PBEsol run on HfO2 (P42/nmc), +4.5% biaxial strain in the (001) plane, other dimensions held finished: mean electron effective mass = 0.71 electron masses
PBEsol run on HSnPO3, sheet, +2.25% uniaxial strain in its plane, at right angles to a shortest lattice vector, other dimensions held finished: mean electron effective mass = 2.25 electron masses
GLLB-SC run on GeSi5C6 (Cm) (remark: doubtful) finished: mean electron effective mass = 0.31 electron masses
PBE+D3(BJ) run on TaAlCl8 (P2) (remark: doubtful) finished: mean electron effective mass = 4.24 electron masses
PBE run on Sr3Zr2PbO9 (P4/mmm) finished: mean electron effective mass = 0.34 electron masses
LDA (VWN) run on ordered AlSb0.25As0.75 (P-43m) finished: mean electron effective mass = 0.11 electron masses
rev-vdW-DF2 run on ordered W0.5Mo0.5Te2 (P-6m2) finished: mean electron effective mass = 0.46 electron masses
PBEsol run on 24R-SiC (R3m) finished: mean electron effective mass = 0.45 electron masses [expt.: SiC (phase not stated): electron mass 0.6 m_e (mean value)]
PBEsol run on YbYH2O4 (Pm) finished: mean electron effective mass = 0.44 electron masses
GLLB-SC run on HgZn3Se4 (P3m1) finished: mean electron effective mass = 0.08 electron masses
PBE run on ScGa2Al5N8 (P-42m) finished: mean electron effective mass = 0.39 electron masses
r2SCAN run on In3P2As (I-4m2), +1.6% equibiaxial strain in (100) finished: mean electron effective mass = 0.04 electron masses